Calculated properties

trigonal ZrTa2C3 (#164) by LAK (remark: doubtful: it includes the strain energy of another functional's geometry) → formation energy -0.80 eV per atom
WMo2C3 (P-6m2) by DFT (PBEsol) → lattice constant a 2.894 Å, lattice constant c 8.441 Å, density 11.17 g/cm³, mean distance to the nearest neighbour 2.183 Å, shortest distance from W to its first shell of neighbours 2.187 Å, longest distance from W to its first shell of neighbours 2.187 Å